Computed values

r²SCAN+rVV10 gives MoC(10-11)/Ag4SiO4(101) a shortest interatomic distance across the interface of 2.01 Å and an interfacial dipole energy of -1.25 eV. r²SCAN+rVV10 with HSE06 band edges gives the NiO(100)/Pb2ZrTiO6(110) [perovskite (100)] heterojunction a hole barrier from NiO into Pb2ZrTiO6 of 0.372 eV. r²SCAN+rVV10 gives triclinic NbTaTe4 in P1 a net spin moment of 0.00 Bohr magnetons per atom. r²SCAN+rVV10 with HSE06 band edges predicts that the Sc2O3(110)/B(11-20) heterojunction has a hole barrier from Sc2O3 into B of -4.34 eV and an electron barrier from B into Sc2O3 of -0.709 eV. r²SCAN+rVV10 predicts that Pna21 CdP2(100) on Fd-3m Si(110), fit 2 has a work of separation per unit area of 1.25 J m⁻², a shortest interatomic distance across the interface of 2.33 Å and an interfacial dipole energy of -1.05 eV. HSE06+SOC gives the In0.1875Al0.25Ga0.5625N/AlGaN (Al fraction 0.3125) heterojunction, pseudomorphic on GaN(0001) an electron barrier from In0.1875Al0.25Ga0.5625N into Al0.3125Ga0.6875N of 0.589 eV, a calculated band gap Eg of In0.1875Al0.25Ga0.5625N of 3.03 eV and a calculated band gap Eg of Al0.3125Ga0.6875N of 3.80 eV. r²SCAN+rVV10 predicts that c-BN(110)/BaO2(001), coincidence cell 2 has a work of separation per unit area of 0.428 J m⁻², a shortest interatomic distance across the interface of 2.59 Å and an interfacial dipole energy of 0.300 eV. r²SCAN+rVV10 with HSE06 band edges predicts that the orthorhombic SrZrO3(001)/Cu2O(110) heterojunction has a hole barrier from SrZrO3 into Cu2O of -2.40 eV and an electron barrier from Cu2O into SrZrO3 of 0.956 eV. r²SCAN+rVV10 with HSE06 band edges gives Pm-3m ScPt3(100) on I4/mmm Ca4P2O(110), fit 2 (remark: this method failed a lab check: a barrier's change between two metals on one substrate) a Schottky barrier height for electrons of 1.01 eV and a Schottky barrier height for holes of 1.03 eV. r²SCAN+rVV10 with HSE06 band edges gives a film of Nb5Si3(110) on YAlO3(100) (remark: this method failed a lab check: a barrier's change between two metals on one substrate) a Schottky barrier height for electrons of 2.62 eV and a Schottky barrier height for holes of 4.74 eV. HSE06+SOC gives the InAsSb (Sb fraction 0.625)/In0.625Al0.3125Ga0.0625Sb heterojunction, pseudomorphic on InAs0.375Sb0.625(001) (remark: a layer has next to no gap) an electron barrier from InAs0.375Sb0.625 into In0.625Al0.3125Ga0.0625Sb of 0.705 eV, a hole barrier from InAs0.375Sb0.625 into In0.625Al0.3125Ga0.0625Sb of -0.0298 eV, a calculated band gap Eg of InAs0.375Sb0.625 of -0.0267 eV and a calculated band gap Eg of In0.625Al0.3125Ga0.0625Sb of 0.648 eV. r²SCAN+rVV10 predicts that NdScO3(100)/Ge(110) has a work of separation per unit area of 1.44 J m⁻², a shortest interatomic distance across the interface of 1.92 Å and an interfacial dipole energy of -1.50 eV. a dielectric-dependent hybrid+SOC predicts that β-In0.25Ga1.75O3/β-Al0.5In0.5GaO3 on β-Al0.5In0.5GaO3(010) has an electron barrier from β-In0.25Ga1.75O3 into β-Al0.5In0.5GaO3 of 0.171 eV, a calculated band gap Eg of β-In0.25Ga1.75O3 of 4.71 eV and a calculated band gap Eg of β-Al0.5In0.5GaO3 of 4.68 eV. r²SCAN+rVV10 predicts that CaWO4(112)/LaVO4(001) has a work of separation per unit area of 0.906 J m⁻², a shortest interatomic distance across the interface of 2.26 Å and an interfacial dipole energy of 0.370 eV. r²SCAN+rVV10 predicts that Im-3m V(100) on Fm-3m LaP(100) (remark: this method failed a lab check: work of separation) has a work of separation per unit area of 2.82 J m⁻². r²SCAN+rVV10 with HSE06 band edges predicts that a film of YSi(010) on Cu2CdSiS4(010) (remark: this method failed a lab check: a barrier's change between two metals on one substrate) has a Schottky barrier height for electrons of 0.549 eV and a Schottky barrier height for holes of 1.81 eV. r²SCAN+rVV10 predicts that an IrTe2 contact to single-layer MoSSe (Se side down) has an unrelaxed work of separation W_sep of 0.335 J m⁻², an interlayer spacing at the contact of 3.39 Å, a contact work function of 5.10 eV and a sheet-induced vacuum level shift of 0.436 eV. a dielectric-dependent hybrid+SOC predicts that β-Al0.25Ga1.75O3/β-AlGaO3 on β-Al0.25Ga1.75O3(−201) (remark: this method failed a lab check: barrier for holes) has a hole barrier from β-Al0.25Ga1.75O3 into β-AlGaO3 of 0.126 eV. r²SCAN+rVV10 predicts that ZnGa2O4(110)/cubic GeTe(110), coincidence cell 2 has a work of separation per unit area of 0.954 J m⁻², a shortest interatomic distance across the interface of 1.86 Å and an interfacial dipole energy of 0.0810 eV. r²SCAN+rVV10 gives HfSiS(001)/Rb2ZnCl4(001) (remark: this method failed a lab check: work of separation) a work of separation per unit area of 0.249 J m⁻². r²SCAN gives orthorhombic CoFe5Ga2 in Pbam a theoretical density of 8.21 g/cm^3, a formation energy with respect to competing phases of 24 meV atom⁻¹, a cohesive energy of 4.35 eV/atom and a density of states at the Fermi level of 0.37 per eV per atom. r²SCAN+rVV10 with HSE06 band edges gives V(110) on a polar orthorhombic hafnia-structured HfO2(210) substrate a Schottky barrier height for electrons of 1.67 eV. r²SCAN+rVV10 predicts that Cu(001) on a Ta-terminated tungsten carbide-structured TaN(0001) substrate has an interface separation energy of 4.73 J m⁻², a work of adhesion (capped at twice the metal surface energy) of 4.04 J m⁻², a Young–Dupré contact angle of 0 deg and a metal–substrate distance of 2.16 Å. HSE06+SOC gives the Mg0.375Cd0.125Zn0.5O/CdZnO (Cd fraction 0.125) heterojunction, pseudomorphic on Cd0.125Zn0.875O(10−10) an electron barrier from Mg0.375Cd0.125Zn0.5O into Cd0.125Zn0.875O of -0.465 eV, a calculated band gap Eg of Mg0.375Cd0.125Zn0.5O of 2.96 eV and a calculated band gap Eg of Cd0.125Zn0.875O of 2.13 eV.